DFT results

InGaAl₅As₇ [R3m] was studied in LDA, where its mean electron mass equals 0.07 m_e.

Li2Ba2SbBi [P-6m2] was studied in PET-MAD-S 1.6 (machine-learned potential), where its elastic constant C44 equals 23.72 GPa, its Poisson's ratio (Hill average) equals 0.184, its longitudinal speed of sound in a polycrystal equals 3.322 km/s, its transverse speed of sound in a polycrystal equals 2.067 km/s and its elastic Debye temperature equals 211.9 K.

Na₂Se (disodium selenide) [Pn3̄m] was studied in TM (remark: doubtful), where its hole mass (harmonic mean over directions) equals 1.100 m_e.

Rb₂SrZn₂S₄ [C2/m] (lattice fixed to that of Cs₂SrZn₂S₄) was studied in GW (G₀W₀@PBE), where its computed smallest direct gap equals 3.554 eV.

Within HSE06, stannite Cu2CdSiTe4 [I-42m] is found to have a mean electron mass of 0.12 m_e.

Within MS-PBEl, Ta₃Nb₂CrC₆ [P3m1] (-1.5% [11̄00] uniaxial strain) is found to have a net moment of 0.2 μB/atom.

Within HSE06+D3(BJ), C10H6N4O4 [Fmmm] is found to have a computed band gap of 3.0 eV.

Within GFN1-xTB (tight binding), Ga₄AlBAs₆ [P3m1] (-1% (112̄0) biaxial strain) is found to have a volume of 22 Å³/atom.

Within r²SCAN, Ca₃NiMnO₆ [R3̄c] (remark: not the ground state) is found to have a lattice constant a of 9.124 Å, a lattice constant c of 10.51 Å, a density of 4.338 g/cm³, a mean distance to the nearest neighbour of 2.045 Å, a shortest distance from Ni to its first shell of neighbours of 2.126 Å and a longest distance from Ni to its first shell of neighbours of 2.126 Å. When Ca3NiMnO6 (R-3c) is measured, a = 9.096, c = 10.567 Å (K4CdCl6 type).

Within PET-OMat-S (machine-learned potential), SrPtBr₆ [R3̄] is found to have a bulk modulus of 18 GPa.

TiPt₃Ag₂ [Cmmm] was studied in r²SCAN, where its density of states within about 0.2 eV of the Fermi level equals 0.414 states/eV per atom.

Zr₃Au₂In [P4/mmm] (+2% strain along the [001] axis, no transverse cell relaxation) was studied in r2SCAN-L, where its density of states within about 0.2 eV of the Fermi level equals 0.934 states/eV per atom and its uniaxial stress, positive in tension equals 3.111 GPa.

Within r²SCAN, CaIn [Pm-3m] is found to have a density of 4.535 g/cm³, a mean distance to the nearest neighbour of 3.327 Å, a lattice constant a of 3.842 Å and a mean distance from the In site to its 8 nearest neighbours of 3.327 Å. Measurements on CaIn (Pm-3m) find a = 3.856 Å (CsCl type).

Within HSE12s, Tl2SiS3 [C2/m] (on the lattice of Cs2SiS3) is found to have a computed smallest direct gap of 3.318 eV. In experiments on unstrained Tl2SiS3 (P-1), the band gap is 2.6 eV.

Within CAM-B3LYP, α-NbO2 [I41/a] (at 6 GPa) is found to have a computed smallest direct gap of 4.535 eV.

Cd₂Pb [Fm3̄m] (lattice fixed to that of Mg₂Pb) was studied in r²SCAN, where its lowest optical phonon at the zone centre (negative if imaginary) equals 93.49 cm⁻¹.